rhombohedral KCuC₂N₂ (#166)
functional: DFT (PBEsol)
conduction-band effective mass: 0.91 mₑ

orthorhombic Mn₂Fe₂Pd₃ (#44)
functional: PET-OMat-S (machine-learned potential)
V/N: 13.5 Å^3/atom

rhombohedral RaMoF₆ (#166), ε_biax = +1% in the (11-20) plane
functional: mBEEF
net magnetization: 0.25 μB/atom

tetragonal FeRu₄In₅ (#123), external pressure of 2.5 GPa
functional: DFT (PBEsol)
V/N: 15.8 Å^3/atom

PbMg2Se2Te (Immm), +0.75% uniaxial strain along [001]
functional: HSE06 hybrid DFT
conduction-band effective mass: 0.30 mₑ

tetragonal MnCo₃Pt₂Ni₂ (#115)
functional: MS-B86bl
DOS within ~0.2 eV of EF: 0.550 states/eV per atom
spin polarization around the Fermi energy: -33.84 %
maximum atom-resolved spin moment: 3.573 μ_B

trigonal Fe₂Si (diiron silicide) (#164), -0.8% axial strain in the [0001] direction
functional: r2SCAN meta-GGA
remark: doubtful
net magnetization: 0.66 μB/atom

cubic BaCaSc₄O₈ (#216)
functional: SevenNet-0 (machine-learned potential)
V/N: 14.6 Å^3/atom

tetragonal ZrTiPd₂Cu₂Al₂ (#115), +1.5% axial strain in the [001] direction
functional: DFT (PBEsol)
DOS within ~0.2 eV of EF: 0.461 states/eV per atom
strain energy Es: 0.734 meV per atom
tension-positive uniaxial stress: 1.017 GPa

CsRbLi2Br4 (Imm2), +2.4% shear strain between [100] and [010]
functional: DFT (PBEsol)
remark: doubtful
hole effective mass (harmonic mean over directions): 1.130 mₑ

orthorhombic CoIrAg₁₄ (#65)
functional: PET-OMat-S (machine-learned potential)
V/N: 17.2 Å^3/atom

cubic RuCuZn₂ (#225)
functional: r2SCAN meta-GGA
V/N: 12.9 Å^3/atom

trigonal Cd₂HgS₃ (#156)
functional: DFT (PBEsol)
polycrystalline shear modulus in the Voigt-Reuss-Hill approximation: 17.04 GPa
E_VRH: 46.79 GPa
C11: 90.51 GPa
C12: 50.08 GPa
C13: 44.16 GPa

rhombohedral Sb₂As₂Se₃Te₃ (#160)
functional: MACE-MPA-0+D3(BJ) (machine-learned potential)
C44: 21.66 GPa
polycrystalline Poisson's ratio ν (Hill average): 0.275

monoclinic H₄MnO₂F₂ (#12), at the lattice parameters of H₄CuO₂F₂
functional: HSE12s
maximum atom-resolved spin moment: 4.652 μ_B
50th-percentile optical transition energy: 17.76 eV

W6CoPtNi4 (Amm2), -3% biaxial strain in the (100) plane
functional: DFT (PBEsol)
V/N: 12.8 Å^3/atom